Simulation summary

PET-OMat-S (machine-learned potential) run on Ge3Si2C (Cm) finished: volume = 17.9 A^3/atom
SevenNet-0 (machine-learned potential) run on TiCoGe (P-62m), [0001] axis strained uniaxially by -0.8% finished: volume = 13.8 A^3/atom
PET-OMAD-S+D3(BJ) (machine-learned potential) run on InGa6N7 (R3m), [1-100] axis strained uniaxially by -1% finished: volume = 11.7 A^3/atom
PET-OMat-S (machine-learned potential) run on Ti3InN (Pm-3m), +2% biaxial strain in the (001) plane finished: volume = 15.1 A^3/atom
rev-vdW-DF2 run on Ti2SnPtS8 (P2/m), (001)-plane biaxial strain: -1% finished: volume = 19.8 A^3/atom
LAK run on VCd3 (Pm-3m) finished: volume = 21.6 A^3/atom
AM05 run on MoRu2Ni (P4/mmm), [100] axis strained uniaxially by -0.8% finished: volume = 12.9 A^3/atom
PET-OMAD-S (machine-learned potential) run on PtIrGeSi (Pm), (010)-plane biaxial strain: -0.75% finished: volume = 15.0 A^3/atom
MACE-MPA-0 (machine-learned potential) run on PdSnBiSb (Pm) (remark: doubtful: it relaxed to a cell whose proportions differ from the given one's by over 8%) finished: volume = 32.5 A^3/atom
PET-MAD-S 1.6+D3(BJ) (machine-learned potential) run on C6FI2N3O6 (C2), [001] axis strained uniaxially by +1% finished: volume = 16.3 A^3/atom
rVV10 run on MgCdCl2 (R-3m) finished: volume = 27.9 A^3/atom
PET-OMat-S (machine-learned potential) run on Ti2MoN3 (Immm), P = 3 GPa finished: volume = 9.7 A^3/atom
HSE run on TiZr15 (Pm-3m) finished: volume = 22.7 A^3/atom
PBEsol+U+D3(BJ) run on LaKF4 (P4/mmm) finished: volume = 16.4 A^3/atom
optPBE-vdW run on CaMgTl2Al (I-4m2) finished: volume = 26.5 A^3/atom
PET-OMAD-S (machine-learned potential) run on Ta2Nb9 (C2/m), [001] axis strained uniaxially by +3% finished: volume = 17.6 A^3/atom